Substitutional Tm on the Ce site (Tm_Ce) in cubic ceria (growth conditions most conducive to defect formation) was studied in r2SCAN with HSE06 band edges (remark: further charges may be stable), where its E_form (E_F at midgap) equals 0.61 eV.
Within r2SCAN+SOC, tetragonal Ni12CoMn3 [P4/mmm, tetragonal] is found to have a magnetocrystalline anisotropy energy per unit volume of 0.26 MJ/m³, a magnetocrystalline anisotropy (MCA) of 0.018 meV per magnetic atom, a μ₀H_a of 0.46 T, a dimensionless magnetic hardness (κ) of 0.40 and an upper bound on (BH)_max of 344 kJ/m³.